Computed values

Ba15 Ir4 Lu15 O45 Sc1 (P1, #1) | r2SCAN | formation energy: -3.12 eV/atom
La3O4I (P4/mmm) | r2SCAN | bulk modulus: 57 GPa
Al4 Cu1 Ge2 Na2 Pt1(101) (P4mm, #99) | r2SCAN | surface energy: 0.97 J/m2
Se4 Si1 Te8 Zn11 (P1, #1) | HSE06 | theoretical band gap: 1.58 eV
B1 Ni1 V1 (Cmcm, #63) | r2SCAN | bulk modulus: 262 GPa
PtHg (P4/mmm) | r2SCAN | shear modulus: 36 GPa | Young's modulus: 101 GPa
defect chalcopyrite HgAl2S4(100), slab: large | the study of adsorption in HSE06+D4 (starting from r²SCAN+rVV10's structures) | adsorption energy of CO by HSE06+D4: -0.82 eV
Cr1 Si1 Zr1 (P4/nmm, #129) | r2SCAN | density: 5.72 g/cm³ | energy above competing phases: -4 meV/atom | cohesive energy: 5.27 eV/atom | states at Fermi level: 0.38 per eV per atom
Hf1 I2 O1 (Immm, #71) | r2SCAN | formation energy: -1.91 eV/atom
C4 Ta3 V1 (R-3m, #166) | r2SCAN | largest atomic moment: 0.66 μB | magnetisation: 0.00 T | size of the spin polarisation at Fermi level: 0.00 % | lead of parallel spins over the best other order: -23 meV per magnetic atom
Sb15IF48 (Cm), (100) surface | r²SCAN+rVV10 | surface energy: 0.23 J/m2
K24Ir8O33 (Fmm2), neutral O vacancy, O-rich | r2SCAN | formation energy: 0.46 eV
LiTi2N3 (C2/m) | HSE06 | magnetic moment: 0.00 μB/atom
As1 S3 Sc3(100) (I4132, #214) | r²SCAN+rVV10 | semilocal ionisation energy: 4.98 eV | semilocal electron affinity: 4.65 eV
O2 Zr1 (C2/m, #12), He at an interstitial site (He_i) | r2SCAN | binding energy of one added He atom: -0.13 eV | volume that one added He atom takes up: 0.8 Å³ | change of the cell's net moment with one He atom added: 0.00 μB
Re1 S8 Ta1 W2 (Cm, #8) | HSE06 | theoretical band gap: 1.29 eV